Calculated properties

bare Mo(110), surface Mo atom (bonded to 10 Mo, and to Si of the adsorbate; level with the adsorbate-free surface's top heavy atom; one of 2 alike) beside reacted Si(nPr)Cl3 (split into C3H7Si (on Mo) and 3 × Cl (on Mo)), coverage 0.89 per nm² | r²SCAN+rVV10 (remark: other products may be lower) | length of the shortest molybdenum–molybdenum bond 2.64 Å | longest Mo–Mo bond length 3.25 Å | r(Mo_surf–Si_ads) 2.46 Å